Calculated properties

We ran DFT-LDA on manganese-site iron in KLiMnO2 [C2/m, #12] (sublattice concentration 1/6) (remark: doubtful: the moment doesn't fit the electron count, so bands are partly filled on this k-mesh) and found that its total magnetic moment per cell is 28.44 μB and its largest single-site spin moment (m_max) is 3.606 μB.
When a neutral copper antisite on the gallium site in Cu2GaAlO4 [P-3m1, #164] (biaxial ε∥ = -1.2% on (0001), 32 atoms/cell) is calculated with PBE+D3 (remark: doubtful), the total magnetic moment per cell is 0.109 μB and the largest single-site spin moment (m_max) is 0.055 μB.
We ran DFT-LDA on phosphorus-site germanium in Na4HgP2 [R-3m, #166] (sublattice concentration 1/8) (remark: doubtful: the moment doesn't fit the electron count, so bands are partly filled on this k-mesh) and found that its total magnetic moment per cell is 0.687 μB and its largest single-site spin moment (m_max) is 0.140 μB.
When a neutral Ga vacancy (site 2 of 2) in defect chalcopyrite ZnGa2Te4 [I-4] (35-atom cell) is calculated with DFT (PBE), the total magnetic moment per cell is 0.998 μB and the largest single-site spin moment (m_max) is 0.234 μB.
We ran r2SCAN meta-GGA on a neutral In vacancy (4-fold site) in BaSrIn2O5 [Cc] (36-atom cell) and found that its total magnetic moment per cell is 3 μB and its largest single-site spin moment (m_max) is 0.760 μB.
When oxygen-site nitrogen (site 3 of 6) in Ta3NbO10 [Amm2, #38] (sublattice concentration 1/20) is calculated with DFT-LDA, the total magnetic moment per cell is 1 μB and the largest single-site spin moment (m_max) is 0.606 μB.
When a neutral boron monovacancy in zircon-type BNbO4 (supercell size: 36 atoms) is calculated with DFT-LDA (remark: doubtful: the moment doesn't fit the electron count, so bands are partly filled on this k-mesh), the total magnetic moment per cell is 2.726 μB and the largest single-site spin moment (m_max) is 0.465 μB.
When Fe substituting for Al in AlBN2 [P3m1] (under -1.6% of biaxial strain in the (0001) plane, 1 in 9) is calculated with TPSS, the total magnetic moment per cell is 5 μB and the largest single-site spin moment (m_max) is 3.485 μB.
When selenium-site bismuth (site 2 of 2) in Cd5S3Se2 [Cm, #8] (25% Bi doping) is calculated with WC (remark: doubtful), the total magnetic moment per cell is 0.197 μB and the largest single-site spin moment (m_max) is 0.037 μB.
We ran DFT (PBEsol) on magnesium-site gold in MgMnO3 [R-3, #148] (sublattice concentration 1/8) and found that its total magnetic moment per cell is 0.999 μB and its largest single-site spin moment (m_max) is 2.658 μB.
When B substituting for Si in ZnSiN2 [R3m] (25% B) is calculated with DFT-LDA (remark: doubtful), the total magnetic moment per cell is 0.157 μB and the largest single-site spin moment (m_max) is 0.042 μB.
When selenium-site bismuth (site 1 of 2) in Cd3S2Se [Cm, #8] (25% Bi doping) is calculated with DFT (PBEsol) (remark: doubtful), the total magnetic moment per cell is 0.114 μB and the largest single-site spin moment (m_max) is 0.032 μB.
When a neutral S vacancy in CaSO4 [P6222] (36-atom cell) is calculated with DFT (PBE), the total magnetic moment per cell is 2 μB and the largest single-site spin moment (m_max) is 0.945 μB.
When fluorine-site selenium in fluorite-type strontium difluoride (sublattice concentration 1/16) is calculated with mBJ, the total magnetic moment per cell is 1 μB and the largest single-site spin moment (m_max) is 0.691 μB.
We ran r2SCAN meta-GGA on Cd substituting for Co in CoCO3 [R-3c] (1 in 8) (remark: not the ground state) and found that its total magnetic moment per cell is 21 μB and its largest single-site spin moment (m_max) is 2.719 μB.
When manganese-site chromium in CsKMnH6 [F-43m, #216] (sublattice concentration 1/4) is calculated with DFT (PBEsol), the total magnetic moment per cell is 11 μB and the largest single-site spin moment (m_max) is 3.061 μB.
We ran DFT (PBE) on a neutral molybdenum self-interstitial in WMoO6 [P4mm, #99] (biaxial ε∥ = -1.5% on (001), 32 atoms/cell) (remark: doubtful: the moment doesn't fit the electron count, so bands are partly filled on this k-mesh) and found that its total magnetic moment per cell is 3.561 μB and its largest single-site spin moment (m_max) is 2.708 μB.
When zirconium-site tantalum in Hf3ZrO8 [P-4m2, #115] (sublattice concentration 1/4) is calculated with revPBE, the total magnetic moment per cell is 1 μB and the largest single-site spin moment (m_max) is 0.693 μB.
We ran DFT-LDA on a neutral bromine monovacancy in SbOBr (antimonyl bromide) [P4/nmm, #129] (supercell size: 24 atoms) (remark: doubtful) and found that its total magnetic moment per cell is 0.070 μB and its largest single-site spin moment (m_max) is 0.004 μB.
When a neutral Sb vacancy in AlSb [F-43m] (32-atom cell) is calculated with DFT-LDA (remark: doubtful), the total magnetic moment per cell is 0.000 μB and the largest single-site spin moment (m_max) is 0.000 μB.
When a neutral In vacancy (site 1 of 3) in ScIn3O6 [R3] (30-atom cell) is calculated with RPBE, the total magnetic moment per cell is 3 μB and the largest single-site spin moment (m_max) is 0.459 μB.
We ran vdW-DF on Bi substituting for Sn in Ba2TiSnO6 [Fm-3m] (1 in 4) (remark: doubtful) and found that its total magnetic moment per cell is 0.407 μB and its largest single-site spin moment (m_max) is 0.076 μB.
We ran DFT-LDA on a neutral arsenic monovacancy (next to 1 Al and 3 Ga) in Ga2AlAs3 [Cm, #8] (supercell size: 30 atoms) (remark: doubtful: the moment doesn't fit the electron count, so bands are partly filled on this k-mesh) and found that its total magnetic moment per cell is 0.554 μB and its largest single-site spin moment (m_max) is 0.157 μB.
We ran DFT (PBE) on boron-site silicon in a sheet of BP (boron monophosphide) (sublattice concentration 1/16) (remark: doubtful) and found that its total magnetic moment per cell is 1 μB.
We ran revTPSS on a neutral antimony monovacancy in Al2AsSb [R3m, #160] (supercell size: 28 atoms) (remark: doubtful) and found that its total magnetic moment per cell is 0.912 μB.
When a neutral germanium monovacancy (4-fold site) in Ge4SnSiN8 [R3m, #160] (supercell size: 28 atoms) is calculated with DFT (PBE), the total magnetic moment per cell is 4 μB and the largest single-site spin moment (m_max) is 0.302 μB.
We ran r2SCAN meta-GGA on germanium-site gallium in alpha-quartz germanium oxide (11.1% Ga doping) and found that its total magnetic moment per cell is 1 μB and its largest single-site spin moment (m_max) is 0.365 μB.
We ran DFT-LDA on a neutral Si vacancy (site 1 of 2) in Ge3Si3N8 [C2] (28-atom cell) and found that its total magnetic moment per cell is 4 μB and its largest single-site spin moment (m_max) is 0.262 μB.
We ran DFT (PBEsol) on selenium-site phosphorus (next to 3 Cd and 1 Zn) in CdZnSSe [P3m1, #156] (sublattice concentration 1/8) (remark: doubtful: the moment doesn't fit the electron count, so bands are partly filled on this k-mesh) and found that its total magnetic moment per cell is 0.556 μB and its largest single-site spin moment (m_max) is 0.224 μB.
When nickel-site gold in Na2NiO2 [C2/m, #12] (sublattice concentration 1/7) is calculated with BLYP, the total magnetic moment per cell is 1 μB and the largest single-site spin moment (m_max) is 0.373 μB.
We ran r2SCAN meta-GGA on a neutral nitrogen monovacancy (site 4 of 4) in Ge2SiN4 [Cc, #9] (supercell size: 28 atoms) and found that its total magnetic moment per cell is 1 μB and its largest single-site spin moment (m_max) is 0.101 μB.
When aluminum-site zinc in InAlS3 [R-3, #148] (sublattice concentration 1/6) is calculated with DFT (PBE) (remark: doubtful: the moment doesn't fit the electron count, so bands are partly filled on this k-mesh), the total magnetic moment per cell is 0.761 μB and the largest single-site spin moment (m_max) is 0.070 μB.